{"compound": "slab model of the orthorhombic Pbcn ZrO2 (111) surface (free-standing, 2 cation layers)", "system": "clean slab, indexed to a 5.0 × 5.6 × 5.2 Å bulk cell", "method": "LDA on r²SCAN+rVV10 geometries", "remark": "not checked against measurements", "energy of the crystal that it was cut from relative to the bulk monoclinic (P21/c) phase [meV per cation]": 198.1}